When a neutral vacancy on the Hf sublattice in ordered YHf0.5Zr0.5N2 (space group P2/m) (64-atom simulation cell) is calculated with DFT (LDA) (remark: doubtful), the electronic density of states near the Fermi level (within about 0.4 eV) is 0.161 states/eV per atom.

When a neutral vacancy on the In sublattice (site 3 of 5) in Sr2In7Ge (space group P-4m2) (30-atom simulation cell) is calculated with hybrid DFT (HSE06), the electronic density of states near the Fermi level (within about 0.4 eV) is 0.340 states/eV per atom.

When Se substituting for Te (site 3 of 3) in Y8Sb3Te4 (space group C2/m) (1 in 8) is calculated with HSEsol, the electronic density of states near the Fermi level (within about 0.4 eV) is 0.374 states/eV per atom.

When a neutral vacancy on the Li sublattice in Heusler LiRhGa2 (64-atom simulation cell) is calculated with r2SCAN+rVV10+SOC, the electronic density of states near the Fermi level (within about 0.4 eV) is 0.350 states/eV per atom.

When a neutral Pt-on-La antisite in LaPt4Zn2Al (space group R-3m) (32-atom simulation cell) is calculated with optPBE-vdW, the electronic density of states near the Fermi level (within about 0.4 eV) is 0.404 states/eV per atom.

When a neutral vacancy on the Ba sublattice in BaNbAs (space group P4/nmm) (24-atom simulation cell) is calculated with r2SCAN+D3(BJ), the electronic density of states near the Fermi level (within about 0.4 eV) is 0.444 states/eV per atom.

We ran DFT-PBEsol on a Ba atom occupying a Sr lattice site in ordered SrPt2Ga0.5Al1.5 (space group C222) (1/6 substitution) and found that its electronic density of states near the Fermi level (within about 0.4 eV) is 0.498 states/eV per atom.

We ran DFT-PBEsol on TaMnRh6 (space group P4/mmm) and found that its electronic density of states near the Fermi level (within about 0.4 eV) is 0.936 states/eV per atom, its spin polarisation of the electronic states near the Fermi level is 25.24 % and its largest atomic spin magnetic moment is 3.094 Bohr magnetons.